Simulation summary

W3MoSe8 (Imm2), +3% uniaxial strain along [001], other dimensions held by rVV10 => hole mass (harmonic mean over directions) 0.870 m_e, energy relative to the unstrained cell 9.520 meV/atom, uniaxial stress, positive in tension 4.648 GPa
CrIO, 2D sheet by PBE+U (remark: not the ground state; without LO-TO splitting) => highest zone-center phonon 557 cm-1
NTc (No. 194) by LDA (remark: doubtful: it includes the strain energy of another functional's geometry) => formation energy -0.30 eV/atom
Te2Zr, 2D sheet by LDA => density of states within about 0.2 eV of the Fermi level 0.352 states/eV per atom
SnGePCl, sheet, +1.5% biaxial strain in its plane by HSE03 => theoretical band gap 1.52 eV
Heusler AlFe2V, under biaxial strain of +2% in the (110) plane by r²SCAN => energy relative to the unstrained cell 13.43 meV/atom, mean in-plane stress, positive in tension 9.188 GPa
ordered Sn0.125Si0.875C (No. 160), under biaxial strain of +3% in the (0001) plane, other dimensions fixed by PBE => electron effective mass 0.42 m_e
ordered Ga0.5Al0.5P (No. 156), +1.5% uniaxial deformation along [11-20] by PBE => static dielectric constant 11.6